Calculated properties

With r²SCAN, we obtain for Cu2ZnSiS3Te (space group Amm2) (Cm order with 42% unlike pairs) (remark: doubtful: it includes the strain energy of another functional's geometry) an energy relative to the Cm order with 50% unlike pairs of 10.70 meV/atom.